Computed values

GaN(10-10), with one F on each top Ga and one H on each top N, surface N atom (bonded to 4 Ga; 2.5 Å below the surface's top heavy atom; one of 6 alike) by r²SCAN+rVV10 -> N-Ga bond length (min) 1.93 angstrom, longest N–Ga bond 1.94 angstrom